Calculated properties

Pt3Al (Pm-3m), -1.2% biaxial strain in the (001) plane / WC / density of states within about 0.2 eV of the Fermi level 0.656 states/eV per atom / mean Fermi velocity 3.879 10⁵ m/s
tetragonal Sc3Co2Ga (P4/mmm), -1.2% axial strain in the [001] direction / DFT-LDA / density of states within about 0.2 eV of the Fermi level 0.622 states/eV per atom / spin polarisation near the Fermi level 11.53 % / largest spin moment on one atom 0.351 μB
monoclinic TaWC (Cm) / HSE / density of states within about 0.2 eV of the Fermi level 0.285 states/eV per atom
tetragonal YTiNb2Ge2 (P4mm), lattice fixed to that of YScNb2Ge2 / optB86b-vdW / density of states within about 0.2 eV of the Fermi level 0.883 states/eV per atom
monoclinic Y2CoGa3 (Cm), lattice fixed to that of Y2CoSn3 / HSE / density of states within about 0.2 eV of the Fermi level 0.600 states/eV per atom
cubic WNi4Cu (F-43m) / GGA-PBEsol / density of states within about 0.2 eV of the Fermi level 0.932 states/eV per atom / shear modulus (Hill average) 114.5 GPa / Young's modulus (Hill average) 298.3 GPa / elastic constant C11 371.3 GPa / elastic constant C12 191.8 GPa / elastic constant C44 134.8 GPa
trigonal WVSe2Te2 (P3m1) / GGA-PBEsol / density of states within about 0.2 eV of the Fermi level 0.201 states/eV per atom / spin polarisation near the Fermi level -48.64 % / largest spin moment on one atom 1.031 μB
rhombohedral BaIrAs2 (R-3m) / N12 (remark: doubtful: it relaxed to a cell whose proportions differ from the given one's by over 8%) / density of states within about 0.2 eV of the Fermi level 0.385 states/eV per atom / mean Fermi velocity 6.050 10⁵ m/s
hexagonal TaZn5 (P-62m) / r²SCAN / density of states within about 0.2 eV of the Fermi level 0.490 states/eV per atom / Drude plasma energy (mean over directions) 3.976 eV / Drude plasma energy (in the basal plane) 4.401 eV / Drude plasma energy (along c) 2.947 eV / resistivity times mean free path, ρλ (mean over directions) 13.37 10⁻¹⁶ Ω m² / resistivity times mean free path, ρλ (in the basal plane) 11.27 10⁻¹⁶ Ω m²
tetrataenite (NiFe), +3% strain along [100], no Poisson relaxation / optPBE-vdW / density of states within about 0.2 eV of the Fermi level 0.688 states/eV per atom / mean Fermi velocity 4.259 10⁵ m/s / spin polarisation near the Fermi level -52.51 % / largest spin moment on one atom 2.662 μB / uniaxial stress, positive in tension 9.360 GPa; vs experimental value: unstrained Fe0.5Ni0.5 (alloy, Fm-3m): ordered moment 2.54 μB (single crystal, for Fe, 300 K, disordered, neutron scattering)
tetragonal AgCuPS4 (I-4), -4.5% biaxial (001) strain at constant perpendicular cell length / r²SCAN / density of states within about 0.2 eV of the Fermi level 0.712 states/eV per atom / energy relative to the unstrained cell 26.95 meV/atom / mean in-plane stress, positive in tension -4.684 GPa
tetragonal ZrPtPdZn (I-4m2) / GGA-PBEsol / density of states within about 0.2 eV of the Fermi level 0.454 states/eV per atom / mean Fermi velocity 2.311 10⁵ m/s / shear modulus (Hill average) 49.12 GPa / Young's modulus (Hill average) 135.1 GPa / elastic constant C11 200.5 GPa / elastic constant C12 164.6 GPa